Calculated properties

1. Mo(CH2CHCH2)Cp(CO) adsorbed on Mo(111): rev-vdW-DF2 (remark: this method missed its lab check) formation energy w.r.t. Mo(s) + CH₄(g) + H₂O(g) + H₂(g) 6.39 eV
2. Ru(PF2)2(PF3) adsorbed on Ru(0001): rev-vdW-DF2 (remark: this method missed its lab check; a ligand is bound by another atom than usual) formation energy w.r.t. Ru(s) + HF(g) + PH₃(g) + H₂(g) -7.75 eV
3. H interstitial in amorphous In-Ga-Zn-O (In:Ga:Zn = 1:1:2), average over sites, Fermi energy at the conduction band bottom, with respect to ½H₂: HSE06 (relaxed in HSE06) (remark: a learned potential made the glass; not checked against measurements; some of its traps are shallow in r2SCAN, and may ionise in a larger cell) E_f (q = -1) 0.52 eV
4. Cl interstitial in amorphous In-Ga-Zn-O (In:Ga:Zn = 3:2:1), relative to ½Cl₂ with EF at the conduction band minimum, for a site whose q = -1 configuration is chloride, Cl bridging Zn at 2.29 Å and Ga at 2.57 Å: HSE06 hybrid DFT (remark: a learned potential made the glass; not checked against measurements; one site in one model) E_f (q = -1) 0.22 eV
5. an interstitial N2 molecule in amorphous In-Ga-Zn oxide (In:Ga:Zn = 1:2:1), at a site beside a void where it rests at charge 0 as an N2 molecule, with N bonded to In at 2.53 Å, and N bonded to In at 2.50 Å, Fermi level at the conduction band minimum, against N2 gas: HISS (remark: a learned potential made the glass; not checked against measurements; without dispersion; one site in one model) E_f (q = 0) 0.82 eV
6. F on O's site in amorphous In-Ga oxide (In:Ga = 2:1), at an O site originally bonded to Ga at 1.92 Å, Ga at 1.94 Å, In at 2.06 Å, Fermi level at the conduction band minimum, against ½F2 and ½O2: r2SCAN meta-GGA (remark: a learned potential made the glass; not checked against measurements; one site in one model; in a larger cell the conduction band may take its electrons) E_f (q = -1) 0.86 eV
7. CH₃CH₂CH₂CH on the Si/Ti-terminated C54 TiSi₂(131) surface (a < b < c setting): r²SCAN+rVV10//rev-vdW-DF2 (remark: the same calculation in rev-vdW-DF2 missed its lab check) formation energy referenced to gas-phase CH₄ and H₂ 2.10 eV
8. chlorine incorporated in place of oxygen in an amorphous In-Ga-O network (In-to-Ga ratio of 1 to 2), O site originally coordinated by two Ga (1.94, 1.97 Å) and one In (2.19 Å), Fermi level at the CBM, referenced to ½Cl₂ and ½O₂: HSE06 hybrid DFT (remark: a learned potential made the glass; not checked against measurements; one site in one model; includes a lasting rearrangement of the glass) E_f (q = -1) 2.84 eV
9. atomic H adsorbed on Si-terminated CoSi2(111) precovered with 4.0 (Cp) per nm², 1.49 nm² cell: rev-vdW-DF2 (remark: this method missed its lab check on clean surfaces) formation energy relative to H₂(g) -0.45 eV
10. F interstitial in amorphous In-Ga-Zn-O (In:Ga:Zn = 2:3:1), fluoride site at q = -1, F–In bond lengths 2.09 and 2.23 Å, Fermi level at the CBM, referenced to ½F₂: r2SCAN meta-GGA (remark: a learned potential made the glass; not checked against measurements; one site in one model) E_f (q = -1) -3.49 eV
11. F interstitial in an amorphous In-Ga mixed oxide (In:Ga = 1:5 by moles of metal), fluoride site at q = -1, F–In bond lengths 2.15 and 2.30 Å, Fermi level at the CBM, referenced to ½F₂: HISS (remark: a learned potential made the glass; not checked against measurements; one site in one model) E_f (q = -1) -3.58 eV
12. Mo(CO)4 adsorbed on Si-terminated Mo5Si3(110): RPBE//rev-vdW-DF2 (remark: the same calculation in rev-vdW-DF2 missed its lab check) formation energy w.r.t. Mo(s) + CH₄(g) + H₂O(g) + H₂(g) 7.44 eV
13. holes self-trapped as a peroxide in the +2 charge state in amorphous gallium zinc oxide (Ga:Zn atomic ratio 2:1), on atoms within a few Å of an O site at the VBM, initially bonded to Ga (1.86 Å), Zn (1.88 Å) and Zn (2.00 Å), EF at the CBM, relative to the pristine film: HISS (remark: a learned potential made the glass; not checked against measurements, and a related check on crystals missed; one site in one model; includes a lasting rearrangement of the glass) E_f (q = +2) 5.63 eV
14. single Ir adatom on the fcc Ir (110) surface, in a larger supercell of 160 lattice sites, no surface reconstruction: GGA-PBEsol (remark: not checked against measurements) formation energy relative to the bulk 0.75 eV
15. NH on NH-precovered Rh(111) (precoverage 6.0 nm⁻²), cell cross-section 1.01 nm^2: optB88-vdW//rev-vdW-DF2 (remark: the same calculation in rev-vdW-DF2 missed its lab check on clean surfaces) formation energy referenced to gas-phase NH₃ and H₂ 0.44 eV, adsorption energy penalty vs. the clean surface (positive = weaker binding) 0.68 eV
16. Nb(CH2)(CH3) adsorbed on Si-terminated NbSi2(10-12): r²SCAN+rVV10//rev-vdW-DF2 (remark: the same calculation in rev-vdW-DF2 missed its lab check) formation energy E_f with respect to solid niobium and gaseous CH₄ and H₂ 0.61 eV
17. interstitial O₂ molecule in amorphous In-Ga-Zn oxide (In:Ga:Zn = 5:1:6), at a site beside a void where it rests at charge 0 as a triplet O2 molecule, with O bonded to Zn at 2.41 Å, and O bonded to Zn at 2.44 Å, Zn at 2.47 Å, Fermi level at the conduction band minimum, against O2 gas: HISS (remark: a learned potential made the glass; not checked against measurements, and a related check on crystals missed; without dispersion; one site in one model) E_f (q = 0) 1.28 eV, E_f (q = -1) 0.15 eV, E_f (q = -2) -0.20 eV
18. PO adsorbed on Si-terminated Mo3Si(110): r²SCAN+rVV10//rev-vdW-DF2 (remark: the same calculation in rev-vdW-DF2 missed its lab check) formation energy E_f with respect to gaseous H₂O, PH₃ and H₂ -1.08 eV
19. atomic O adsorbate/tetragonal MoSi₂(112) (Si-terminated): optB88-vdW//rev-vdW-DF2 (remark: the same calculation in rev-vdW-DF2 missed its lab check) formation energy referenced to gas-phase H₂O and H₂ -1.02 eV
20. oxygen vacancy near the a-HfO₂/a-InGaZn₄O₇ interface, site in the amorphous HfO₂ film, 0.8 Å off interface 2, CN = 3 (Hf), electron chemical potential at the a-InGaZn₄O₇ VBM, with respect to O₂ molecules: HSE06 hybrid DFT (remark: one site in one model; the defect moves or rebonds away from this site; not converged with the cell's size; a lower structure may be missing; not checked against measurements) E_f (q = +2) -2.41 eV
21. CH₂C(O)CHC(CH₂)O(ads) on the mixed Ni–Si termination of NiSi(010) (unit cell edges b < a < c): RPBE//rev-vdW-DF2 (remark: the same calculation in rev-vdW-DF2 missed its lab check) formation energy E_f with respect to gaseous CH₄, H₂O and H₂ 5.85 eV
22. O_i in low-density a-InGaZnO₄ (ρ = 4.75 g/cm³), at a site where it rests at charge 0 as a peroxide ion, with O bonded to Ga at 1.90 Å, In at 2.28 Å, and O bonded to Zn at 2.15 Å, In at 2.25 Å, In at 2.26 Å, Fermi level at the conduction band minimum, against ½O2: r2SCAN meta-GGA (remark: a learned potential made the glass; not checked against measurements, and a related check on crystals missed; one site in one model) E_f (q = 0) 0.71 eV
23. SiClCH3 adsorbed on Si-terminated MnP-type RhSi(011) (axes b < a < c): r²SCAN+rVV10//rev-vdW-DF2 (remark: the same calculation in rev-vdW-DF2 missed its lab check; some starts fell apart, so it may be short-lived) reaction energy of formation from gaseous CH₄, SiH₄, HCl and H₂ -1.95 eV
24. self-trapped holes (a peroxide at charge +2) in amorphous In-Zn oxide (In:Zn = 1:5), mean over sites at the top of the valence band, Fermi level at the conduction band minimum, against the perfect film: HISS (remark: a learned potential made the glass; not checked against measurements, and a related check on crystals missed) E_f (q = +2) 3.71 eV
25. SiClOC(CH3)(CHC(CH3)(O)) adsorbed on Ru/Si-terminated CsCl-type RuSi(110): rev-vdW-DF2 (remark: this method missed its lab check) formation energy, gas references CH₄, H₂O, SiH₄, HCl and H₂ 2.39 eV
26. Al(CH₃)₂ on the mixed aluminum/cobalt-terminated CoAl (110) surface: RPBE//rev-vdW-DF2 (remark: the same calculation in rev-vdW-DF2 missed its lab check; some starts fell apart, so it may be short-lived) formation energy E_f with respect to solid aluminum and gaseous CH₄ and H₂ 0.56 eV
27. Ti(CH3CH(CH3)O)4(NH2) adsorbed on N/Ti-terminated TiN(100): RPBE//rev-vdW-DF2 (remark: the same calculation in rev-vdW-DF2 missed its lab check) E_form (ref. Ti(s), CH₄(g), H₂O(g), NH₃(g), H₂(g)) 6.00 eV
28. CNC adsorbed on the Co(0001) surface: RPBE//rev-vdW-DF2 (remark: the same calculation in rev-vdW-DF2 missed its lab check) formation energy E_f with respect to gaseous CH₄, NH₃ and H₂ 5.52 eV
29. scandium trialuminide [Pm3̄m], neutral missing aluminum atom (v_Al), rich conditions defined by equilibrium with the elemental solids or by vacancy formation energies falling to zero, other intermetallic or compound phases disregarded: r2SCAN meta-GGA (remark: not checked against measurements) formation energy in the Al-rich limit 1.51 eV, formation energy in the Sc-rich limit 0.86 eV
30. oxygen vacancy near the a-ZrO₂/a-Al₂O₃ interface, 4.1 Å into the amorphous ZrO₂ from interface 2, site bonded to 3 Zr, EF at the VBM of amorphous ZrO₂, vs. O₂ molecules: HSE06 hybrid DFT (remark: one site in one model; not converged with the cell's size; not checked against measurements) E_f (q = +1) 1.39 eV, E_f (q = 0) 5.68 eV
31. CH3CH2CH2C adsorbed on Al-terminated RuAl(100): optB88-vdW//rev-vdW-DF2 (remark: the same calculation in rev-vdW-DF2 missed its lab check) formation energy referenced to gas-phase CH₄ and H₂ 3.74 eV
32. IrCl(CO) on the mixed aluminum/iridium-terminated IrAl (110) surface: optB88-vdW//rev-vdW-DF2 (remark: the same calculation in rev-vdW-DF2 missed its lab check) E_form (ref. Ir(s), CH₄(g), H₂O(g), HCl(g), H₂(g)) 0.50 eV